Computed values

## bare W(110) versus amorphous Si3N4 with 4.3 NH2 and 4.3 NH per nm², initial uptake of bis(tert-butylimido)bis(dimethylamido)molybdenum after the inhibitor acetylacetone (enol) (100 Pa; a full layer wherever it stays), 10 Pa precursor partial pressure
transition-state theory on rev-vdW-DF2//r²SCAN+rVV10 (no better than guessing on published processes) results
remark: this method missed its lab check on sticking probabilities; first steps on ideal surfaces, not a film's selectivity; one patch of a glass that a learned potential made; the slab has a lower form; this approach missed its lab check on selectivity; uptake on W(110) is rough
log10 of the relative uptake rate on W(110) versus Si3N4 at 150 °C: -42.0
log10 of the relative uptake rate on W(110) versus Si3N4 at 250 °C: -35.1